{"compound": "Bi3VO7", "space_group": "P-1, No. 2", "system": "(001)-oriented surface", "method": "r2SCAN+rVV10", "ionisation energy [eV]": 6.13}
{"compound": "β-Cu2V2O7", "space_group": "C2/c", "system": "temperature: 300", "method": "hybrid DFT (HSE06)", "fractional four-phonon scattering rate Γ4/Γ_tot of heat-carrying phonons at room temperature from the HSE06 Boltzmann transport equation (BTE) [%]": 32.8, "cutoff MFP giving half of the total lattice thermal conductivity at room temperature by the BTE with the HSE06 hybrid functional [nm]": 3.2}
{"compound": "Mg30CrVO32", "space_group": "P4/mmm", "method": "r2SCAN+U", "mean atomic volume [Å^3/atom]": 9.4}
{"compound": "RbMn2S4", "space_group": "P2/m, No. 10", "method": "DFT (r2SCAN)", "density [g/cm³]": 3.25, "energy relative to the most stable decomposition products [meV per atom]": 25, "atomization energy per atom [eV per atom]": 3.72, "DOS at the Fermi level [per eV per atom]": 0.46}